First-principles data

Crystal & Space group & Method & Energy of formation [eV/atom] \\
\hline
cubic intermetallic GaSnBi$_{2}$ & Fm$\bar{3}$m, #225 & SevenNet-l3i5 (machine-learned potential) & 0.14 \\